Simulation summary

We ran LAK on r²SCAN geometries on an O atom (bonded to 2 Ga; 3.47 Å from the defect) at interstitial H (charge -1; as a hydroxyl; nearest metals Zn at 2.3 Å, Ga at 2.5 Å, Ga at 3.1 Å, Zn at 3.4 Å and Ga at 3.4 Å) in a-Ga-Zn-O (cation ratio Ga:Zn = 2:1) (remark: such values missed their lab check; a learned potential made the glass; metals trap two of the electrons; the sign means little, as η is near 1) and found that its quadrupole coupling C_Q of ¹⁷O is -4.71 MHz.
We ran r²SCAN on an O atom (bonded to 3 In and 1 Ga; 2.52 Å from the defect) at interstitial H (charge -1; as H on metal; nearest metals Ga at 1.7 Å, In at 2.1 Å, In at 2.1 Å, In at 2.9 Å and Ga at 3.2 Å) in a-In–Ga–Zn–O with cation ratio In:Ga:Zn = 3:2:1 (remark: such values missed their lab check; a learned potential made the glass; usually not the lowest form at this charge) and found that its quadrupole coupling C_Q of ¹⁷O is 2.31 MHz and its field-gradient asymmetry η is 0.24.
When an O atom (bonded to 2 Ga and 1 Zn; to 3 Ga without the defect; 3.35 Å from the defect) at an O vacancy holding one H (charge +1; as H on metal; the missing O was bonded to 1 Ga and 2 Zn; nearest metals Zn at 1.6 Å, Zn at 1.9 Å, Ga at 2.8 Å, Ga at 3.2 Å and Ga at 3.4 Å) in a-Ga-Zn-O (cation ratio Ga:Zn = 1:1) is calculated with HSE06 on r²SCAN geometries (remark: such values missed their lab check; a learned potential made the glass; includes a lasting rearrangement of the glass), the quadrupole coupling C_Q of ¹⁷O is 4.72 MHz.
We ran HSE06 on r²SCAN geometries on an O atom (bonded to 3 Ga at 1.87 to 1.92 Å) in amorphous In-Ga-Zn oxide (In:Ga:Zn = 2:3:1) (defect-free, quenched sample 8) (remark: such values missed their lab check; a learned potential made the glass) and found that its quadrupole coupling C_Q of ¹⁷O is 5.74 MHz.
When an O atom (bonded to 3 In; 3.90 Å from the defect) at interstitial H (charge +1; as a hydroxyl; nearest metals Ga at 2.4 Å, Ga at 2.5 Å, In at 2.6 Å, Ga at 2.9 Å and In at 3.3 Å) in a-In-Ga-O (cation ratio In:Ga = 1:2) is calculated with r²SCAN (remark: such values missed their lab check; a learned potential made the glass; includes a lasting rearrangement of the glass), the quadrupole coupling C_Q of ¹⁷O is 5.58 MHz and the field-gradient asymmetry η is 0.71.
We ran HSE06 on r²SCAN geometries on an O atom (bonded to 1 In and 3 Zn; 3.01 Å from the defect) at an O vacancy holding one H (charge +1; as H on metal; the missing O was bonded to 1 In and 3 Zn; nearest metals In at 2.0 Å, Zn at 2.1 Å, Zn at 2.3 Å, Zn at 3.1 Å and Zn at 3.2 Å) in a-In-Zn-O (cation ratio In:Zn = 1:5) (remark: such values missed their lab check; a learned potential made the glass) and found that its quadrupole coupling C_Q of ¹⁷O is -1.86 MHz.
When an O atom (of a hydroxyl; neighbours Ga at 1.89 Å (which has 4 O), Ga at 2.00 Å (4 O); H at 1.035 Å; 1.03 Å from the defect) at an O vacancy holding two H (charge +2; as one H on metal and a hydroxyl; the missing O was bonded to 3 Ga; nearest metals Ga at 1.8 Å, Ga at 1.8 Å, Ga at 2.3 Å, Ga at 2.9 Å and Ga at 3.3 Å) in amorphous Ga2O3 is calculated with r²SCAN (remark: such values missed their lab check; a learned potential made the glass), the quadrupole coupling C_Q of ¹⁷O is 5.34 MHz and the field-gradient asymmetry η is 0.42.
When an O atom (bonded to 1 Ga and 3 Zn; 3.00 Å from the defect) at interstitial H (charge -1; as a hydroxyl; nearest metals Zn at 2.4 Å, Zn at 2.4 Å, Ga at 2.5 Å, Zn at 2.9 Å and Zn at 3.1 Å) in amorphous Ga-Zn oxide (Ga:Zn = 1:2) is calculated with HSE06 on r²SCAN geometries (remark: such values missed their lab check; a learned potential made the glass; metals trap two of the electrons, and in HSE06 such forms are almost never as stable as charge +1; includes a lasting rearrangement of the glass), the quadrupole coupling C_Q of ¹⁷O is 3.39 MHz.
When an O atom (bonded to 3 In and 1 Ga; 2.56 Å from the defect) at interstitial H (charge -1; as a hydroxyl; nearest metals In at 2.6 Å, Zn at 2.8 Å, In at 2.8 Å, In at 2.9 Å and In at 3.0 Å) in a-In–Ga–Zn–O with cation ratio In:Ga:Zn = 3:1:1 is calculated with LAK on r²SCAN geometries (remark: such values missed their lab check; a learned potential made the glass; it may ionize in a larger cell; metals trap two of the electrons, and in HSE06 such forms are almost never as stable as charge +1; includes a lasting rearrangement of the glass; the sign means little, as η is near 1), the quadrupole coupling C_Q of ¹⁷O is -1.37 MHz.
When an O atom (bonded to 3 Ga; 2.54 Å from the defect) at an O vacancy (charge +2; the missing O was bonded to 2 Ga and 1 Zn; nearest metals Ga at 2.1 Å, Ga at 2.5 Å, Zn at 2.6 Å, Ga at 2.9 Å and Ga at 3.3 Å) in a-Ga-Zn-O (cation ratio Ga:Zn = 5:1) is calculated with r²SCAN (remark: such values missed their lab check; a learned potential made the glass; includes a lasting rearrangement of the glass), the quadrupole coupling C_Q of ¹⁷O is 5.87 MHz and the field-gradient asymmetry η is 0.35.
We ran HSE06 on r²SCAN geometries on an O atom (bonded to 3 In and 1 Zn at 1.91 to 2.50 Å) in a-In–Ga–Zn–O with cation ratio In:Ga:Zn = 10:1:1 (defect-free, quenched sample 7) (remark: such values missed their lab check; a learned potential made the glass) and found that its quadrupole coupling C_Q of ¹⁷O is 2.09 MHz.
When an O atom (bonded to 1 In and 3 Zn; 3.50 Å from the defect) at an O vacancy holding two H (charge +2; as one H on metal and a hydroxyl; the missing O was bonded to 2 In and 1 Ga; nearest metals Ga at 1.8 Å, In at 2.3 Å, In at 2.4 Å, Zn at 3.4 Å and Zn at 3.7 Å) in amorphous In-Ga-Zn oxide (In:Ga:Zn = 5:1:6) is calculated with r²SCAN (remark: such values missed their lab check; a learned potential made the glass), the quadrupole coupling C_Q of ¹⁷O is 3.36 MHz and the field-gradient asymmetry η is 0.78.
When an O atom (bonded to 1 In and 3 Zn; 2.90 Å from the defect) at interstitial H (charge +1; as a hydroxyl; nearest metals Zn at 2.4 Å, Zn at 2.5 Å, Zn at 2.7 Å, In at 2.8 Å and Zn at 3.0 Å) in a-In-Zn-O (cation ratio In:Zn = 1:3) is calculated with r²SCAN (remark: such values missed their lab check; a learned potential made the glass), the quadrupole coupling C_Q of ¹⁷O is 2.11 MHz and the field-gradient asymmetry η is 0.78.
When an O atom (bonded to 1 Ga and 2 Zn; to 1 Ga and 3 Zn without the defect; 2.86 Å from the defect) at an O vacancy with one H 4.0 Å away (charge -1; as H on metal; the missing O was bonded to 2 Ga and 2 Zn; the metals nearest to the vacant site are Ga at 1.3 Å, Zn at 1.8 Å, Zn at 2.0 Å, Zn at 3.1 Å and Ga at 3.6 Å) in amorphous In-Ga-Zn oxide (In:Ga:Zn = 1:3:6) is calculated with r²SCAN (remark: such values missed their lab check; a learned potential made the glass; metals trap two of the electrons, and in HSE06 such forms are almost never as stable as charge +1; includes a lasting rearrangement of the glass), the quadrupole coupling C_Q of ¹⁷O is 4.39 MHz and the field-gradient asymmetry η is 0.56.
We ran r²SCAN on an O atom (bonded to 3 In and 1 Zn; 3.80 Å from the defect) at an O vacancy (charge 0; the missing O was bonded to 1 In and 3 Zn; nearest metals Zn at 1.9 Å, In at 2.2 Å, Zn at 2.3 Å, Zn at 2.3 Å and In at 3.3 Å) in a-In-Zn-O (cation ratio In:Zn = 2:1) (remark: such values missed their lab check; a learned potential made the glass; includes a lasting rearrangement of the glass) and found that its quadrupole coupling C_Q of ¹⁷O is -2.12 MHz and its field-gradient asymmetry η is 0.73.
When an O atom (bonded to 1 In, 1 Ga and 1 Zn at 1.83 to 2.06 Å) in a-In–Ga–Zn–O with cation ratio In:Ga:Zn = 1:4:1 (defect-free, quenched sample 3) is calculated with HSE06 on r²SCAN geometries (remark: such values missed their lab check; a learned potential made the glass), the quadrupole coupling C_Q of ¹⁷O is 5.64 MHz.